clean (111) surface of iridium, surface Ir atom (bonded to 9 Ir, and to Si of the adsorbate; 0.1 Å above the adsorbate-free surface's top heavy atom) beside reacted SiH2(NHtBu)2 (split into C8H20N2Si (on Ir) and 2 × H (on Ir)), θ = 0.63 nm⁻² / r²SCAN+rVV10 (remark: other products may be lower) / shortest Ir-Ir bond distance 2.68 angstrom / Ir-Ir bond length (max) 2.79 angstrom / d(Ir–Si_ads) 2.32 angstrom